Computed values

trigonal MgLaNi2In2 in P-3m1 was studied in LAK, where its density of states within about 0.2 eV of the Fermi level equals 0.734 states/eV per atom.
Within optB88-vdW, orthorhombic Ti2Cu3Ni in Cmmm (on the lattice of Ti2Cu3Al) is found to have a density of states within about 0.2 eV of the Fermi level of 0.972 states/eV per atom, a spin polarisation near the Fermi level of 18.97 % and a largest spin moment on one atom of 0.575 μB.
tetragonal Ag4Cu3Al in I4/mmm (+1.2% uniaxial strain along [001]) was studied in DFT (PBEsol), where its density of states within about 0.2 eV of the Fermi level equals 0.289 states/eV per atom, its energy relative to the unstrained cell equals 0.433 meV/atom and its uniaxial stress, positive in tension equals 0.815 GPa.
NbRh in P4/mmm was studied in optB88-vdW, where its density of states within about 0.2 eV of the Fermi level equals 0.861 states/eV per atom and its mean Fermi velocity equals 5.950 10⁵ m/s.
Within r2SCAN meta-GGA, cubic MgH2 in Fm-3m is found to have a density of states within about 0.2 eV of the Fermi level of 0.058 states/eV per atom, a shear modulus (Hill average) of 23.89 GPa, a Young's modulus (Hill average) of 63.75 GPa, an elastic constant C11 of 164.6 GPa, an elastic constant C12 of 14.00 GPa and an elastic constant C44 of 8.20 GPa.
Mn5Ni in Amm2 was studied in BEEF-vdW, where its density of states within about 0.2 eV of the Fermi level equals 1.352 states/eV per atom.
Within DFT-LDA, monoclinic Au8Al in C2/m (remark: doubtful) is found to have a density of states within about 0.2 eV of the Fermi level of 0.332 states/eV per atom.
Within DFT (PBEsol), hexagonal Ta4SnC2As in P-6m2 (+2.4% biaxial strain in the (0001) plane, other dimensions held) is found to have a density of states within about 0.2 eV of the Fermi level of 0.402 states/eV per atom, an energy relative to the unstrained cell of 20.84 meV/atom and a mean in-plane stress, positive in tension of 8.952 GPa.